crystal; symmetry; theory; Voigt–Reuss–Hill shear modulus [GPa]; modulus of elasticity (Hill average) [GPa]; frequency of the highest optical mode at Γ in the computed cell [cm⁻¹]; mixing energy relative to BaInSnH and SrInSnH in the P3m1 structure [meV/atom]; Poisson's ratio (Voigt–Reuss–Hill average); longitudinal wave velocity of the polycrystalline aggregate [km/s]
BaSr2In3Sn3H3; No. 146; PBE0+SOC; 27.37; 66.31; 1129; 0.207; 0.212; 3.673